DFT results

formula	space group	case	theory	remark	result
LuYB4C4	No. 83	-	DFT-LDA	-	average volume per atom 9 Å³ per atom
SnGeSSe3	-	free-standing 2D crystal	DFT (PBEsol)	doubtful	EA 5.5 eV